Computed values

Q: What does r²SCAN give for substitutional vanadium on the Ti site (6-fold site) in Ti₃Fe₄P₄ (Immm, #71) (1-in-9 replacement)?
A: The density of states N(E) averaged over approximately EF ± 0.4 eV is 0.651 states/eV per atom.

Q: What does AM05 give for PtAg₄ (I4/m, #87)?
A: The calculated band gap Eg is 0.0 eV.

Task: estimate the GGA-PBEsol result for the (101) surface of Sr2SbBr (I41/amd) (17.5 Å film).
Answer: calculated band gap Eg 1.0 eV

Task: estimate the r²SCAN result for a neutral Fe self-interstitial (Feᵢ) in marcasite FeS₂ (Pnnm, #58) (24-atom simulation cell).
Answer: largest displacement of a host atom 0.261 angstrom

Q: What does MN15-L give for substitutional Cd on the In site (Cd_In) in ordered ZrIn₀.₅Al₀.₅ (I-4m2, #119) (11.1% Cd substitution)?
A: The density of states N(E) averaged over approximately EF ± 0.4 eV is 0.629 states/eV per atom.

Q: What does HSE give for a (100)-oriented Sc₄FeCo₃ surface (I4/mmm, #139) (10.8 Å thick film) (remark: doubtful: it includes the strain energy of another functional's geometry)?
A: The E_surf is 0.3 J/m2.

Q: What does DFT-LDA give for Nb4VSn2 (R-3m) (remark: doubtful: it includes the strain energy of another functional's geometry)?
A: The ΔEf is 0.0 eV/atom.

Task: estimate the r²SCAN result for CaCo₂Sb₂ (I4/mmm, #139).
Answer: net magnetic moment μ 0.4 μB/atom

Q: What does r2SCAN+SOC give for the neutral Al vacancy (V_Al) (site 4 of 4) in AgAl₇ (P4/mmm, #123) (supercell of 32 atoms, under aluminum-rich conditions) (remark: doubtful: it includes the strain energy of another functional's geometry)?
A: The formation enthalpy is 0.6 eV.

Task: estimate the rev-vdW-DF2 result for Ti₄Fe (I4/m, #87).
Answer: density of states N(E) averaged over approximately EF ± 0.2 eV 1.343 states/eV per atom

Q: What does HSE06+D3(BJ) give for a neutral Te-on-Se antisite (Te_Se) (site 1 of 5) in InGa₇Te₃Se₅ (P3m1, #156) (48-atom simulation cell)?
A: The calculated largest energy gap near the Fermi level is 1.023 eV and the calculated HOMO-LUMO gap is 1.023 eV.

Q: What does r²SCAN give for a (010)-oriented Ti₆C₅O surface (C2/m, #12) (13.6 Å thick film)?
A: The mean nearest-neighbour (NN) spacing is 2.082 angstrom, the vertical distance between the film's topmost and bottommost nuclei is 12.18 angstrom and the shortest interatomic contact is 2.004 angstrom.